Computed values

Calculations on interstitial nitrogen just below the Al/Sc-terminated (111) surface of Al3Sc (N coverage of 1.1 atoms/nm², most favorable site 2.15 to 4.3 Å beneath the surface) with rev-vdW-DF2 yield a lowest of the three vibrational frequencies of N (host atoms fixed) of 397 cm^-1, a vibrational wavenumber of N in the frozen host (intermediate mode of three) of 404 cm^-1 and a frozen-host frequency of the hardest of the three vibrational modes of the nitrogen atom of 510 cm^-1.